| Formula | Symmetry | Case | Functional | Remark | Result |
|---|---|---|---|---|---|
| MgRbSbBr6 | P312, trigonal | (11-20) slab, 14.1-Å-thick slab | HSEsol | - | calculated minimum direct energy gap 3.712 eV |
| cobalt zinc silicide (Co2ZnSi) | Fm-3m, cubic | - | TASK | - | DOS near EF (about ±0.4 eV) 0.544 states/eV per atom |
| Mn-Fe-Pt-Ni compound Mn2Fe4Pt3Ni3 | P4mm, tetragonal | Cu incorporated on the Ni sublattice (CuNi) (site 3 of 3), 16.7% Cu doping | LDA | doubtful: differences from other cells or methods may come from unequal k-meshes, smearings or other settings | total magnetic moment per cell 40.66 Bohr magnetons; maximum spin magnetic moment on a single atom 3.310 Bohr magnetons |
| Lu2SrBa2O5Te | I4/mmm, tetragonal | - | MACE-MPA-0 (machine-learned potential) | - | cell volume per atom 20 Å^3/atom |
| ScSbSeTe2 | - | Bi incorporated on the Se sublattice (BiSe) in a sheet, site fraction 1/4 | r2SCAN+rVV10 | - | energy of substitution 2.8 eV |
| lead cadmium tin selenide (Pb2CdSnSe4) | R3m, rhombohedral | - | HSE06 | - | calculated band-gap energy 0.7 eV |
| Ru-Pt-Zn-Al compound RuPtZnAl | F-43m, cubic | (110) slab, 8.5-Å-thick slab | PBEsol | - | surface energy γ 2.2 J m⁻² |
| Mo-Ir compound Mo3Ir | Pm-3n, cubic | Pd incorporated on the Ir sublattice (PdIr), site fraction 1/8 | SG4 | - | energy of substitution 0.7 eV |
| Ta-Ni-Ga compound TaNi14Ga | P4/mmm, tetragonal | Fe incorporated on the Ni sublattice (FeNi) (site 1 of 5), site fraction 1/28 | r2SCAN+rVV10 | doubtful: it includes the strain energy of another functional's geometry | energy of substitution -0.7 eV |
| ordered Cd0.6Zn0.4S | - | (100) film, approximately 8 Å thick, {110} in cubic notation | r²SCAN | - | calculated band-gap energy 2.3 eV |
| barium manganese tungsten oxide (BaMnWO6) | P312, trigonal | - | r²SCAN | - | net magnetic moment μ 0.3 Bohr magnetons per atom |
| Al4InP3Sb2 | R3m, rhombohedral | (11-20) slab, 6.2-Å-thick slab | SOGGA | - | calculated band-gap energy 0.2 eV |
| yttrium rhodium germanide (Y2Rh3Ge) | R-3m, rhombohedral | Ga incorporated on the Ge sublattice (GaGe), site fraction 1/4 | PBEsol | - | energy of substitution 0.2 eV |
| Ta5Sb4 | I4/m | neutral Ta vacancy (13-fold site), 27-atom cell | HSEsol | - | DOS near EF (about ±0.4 eV) 0.369 states/eV per atom |
| PtGeS | Pca2_1, orthorhombic | (100) slab, 11.7-Å-thick slab | r²SCAN | - | ⟨dNN⟩ 2.330 Å; z_max − z_min of the slab's atomic positions 10.30 Å; smallest interatomic separation 2.285 Å |
| Mg-Zr-Rh compound MgZrRh | Pnma, orthorhombic | Cu incorporated on the Rh sublattice (CuRh), site fraction 1/8 | PBEsol | - | energy of substitution 1.3 eV |
| barium niobium oxide (Ba2Nb2O7) | Cmc2_1, orthorhombic | Sn incorporated on the Nb sublattice (SnNb) (6-fold site), site fraction 1/8 | TASK | - | total magnetic moment per cell 1.024 Bohr magnetons; maximum spin magnetic moment on a single atom 0.494 Bohr magnetons |
| Pt-Cu compound Pt7Cu4 | P-1, triclinic | - | MEAM (force field) | - | minimum optical phonon frequency ω_min at the Γ point (imaginary modes negative) 63.19 cm-1 |
| Au-In-Sn compound Au4In5Sn3 | I-42m, tetragonal | - | HSE12s | - | DOS near EF (about ±0.4 eV) 0.295 states/eV per atom |
| Hf-Ta-Ni compound Hf2TaNi | P4/mmm, tetragonal | - | r2SCAN+rVV10 | - | formation energy from the elements -0.2 eV atom⁻¹ |
| β-tellurium(VI) oxide | - | gold incorporated on the tellurium sublattice, dopant: Au, 25% | r²SCAN | - | total magnetic moment per cell 1 Bohr magnetons; maximum spin magnetic moment on a single atom 0.125 Bohr magnetons |
| NiCu2AsS4 | I-42m, tetragonal | Co incorporated on the Cu sublattice (CoCu), site fraction 1/8 | PBEsol | - | DOS near EF (about ±0.4 eV) 0.558 states/eV per atom |
| Ir-Pt compound Ir2Pt | I4/mmm, tetragonal | Pd incorporated on the Pt sublattice (PdPt), site fraction 1/9 | rMS-RPBEl | doubtful: it includes the strain energy of another functional's geometry | energy of substitution 0.1 eV |
| InGa3Sb4 | P3m1 | neutral Sb vacancy (site 4 of 4), 32-atom cell | HSE06 | - | calculated energy gap between occupied and unoccupied states 0.000 eV |